| crystal | symmetry | theory | remark | ΔH_mix relative to ZrTiAs (I4/mmm) and ZrVAs (I4/mmm) [meV per atom] |
|---|---|---|---|---|
| Zr2TiVAs2 | Immm | r²SCAN | doubtful | -17.95 |